Simulation summary

| compound | space group | system | theory | result | experiment |
|---|---|---|---|---|---|
| orthorhombic W2Co2BP | #31 | - | PBEsol | E_f -0.49 eV per atom | - |
| ilmenite-type NaNbO3 | - | neutral oxygen self-interstitial, 40-site supercell | RPBE | theoretical largest energy gap near the Fermi level 3.591 eV; theoretical gap between the highest occupied and lowest unoccupied levels 3.591 eV | undoped NaNbO3 (orthorhombic perovskite, Pbcm): band gap 3.45 eV |